DFT results

Q: What does r2SCAN ΔSCF on r2SCAN+rVV10 geometries give for a surface Hf atom (bonded to 3 O and 4 F, and to N of the adsorbate; 2.1 Å below the adsorbate-free surface's top heavy atom) beside intact adsorbed pyridine on fluorinated monoclinic HfO<sub>2</sub>(-111) surface (18.3 F/nm²) (θ = 0.76 nm⁻²) (remark: its lab check passed, but had no case like this; the surface is metastable, as it has a lower form; a bond of the surface opens; less sure for a transition metal in a compound)?
A: The core-level Hf 4f7/2 binding-energy shift (relative to the substrate's own line) is 0.88 eV, the initial-state part of the Hf 4f7/2 shift (relative to the substrate's own line) is 0.71 eV and the final-state (screening) part of the Hf 4f7/2 shift (relative to the substrate's own line) is 0.17 eV.

Task: estimate the HSE06 ΔSCF on r2SCAN+rVV10 geometries result for a Hf atom (in HfI3; bonded to 3 I, and to 3 N of the surface) of reacted HfI4 (split into HfI3 (on N) and I (on Si)) on a-Si<sub>3</sub>N<sub>4</sub> with 4.3 NH<sub>2</sub>/nm² and 4.3 NH/nm² (θ = 0.86 nm⁻²) (remark: not checked against measurements; one small patch, and a learned potential made the glass; the surface is metastable, as it has a lower form; other products may be lower; less sure for a transition metal in a compound).
Answer: core-level Hf 4f7/2 binding-energy shift (relative to Hf bonded to 4 I in gaseous HfI4) -2.99 eV